Calculated properties

- Co1 Cu3 (space group No. 221), (111) face, 8.2 Å film: DFT-PBEsol surface energy 1.8 J/m²
- N2 Nb1 Ta1 (space group No. 5): BLYP (remark: doubtful: it includes the strain energy of another functional's geometry) energy of formation -1.3 eV per atom
- ScInN2 (space group P4/mmm), (110) surface, 6.8 Å film: rev-vdW-DF2 (remark: doubtful) work function 4.1 eV
- C1 N1 Nb1 Ta1 (space group No. 25), (100) face, 7.8 Å film: DFT-r2SCAN density of states within about 0.2 eV of the Fermi level 0.451 states/eV per atom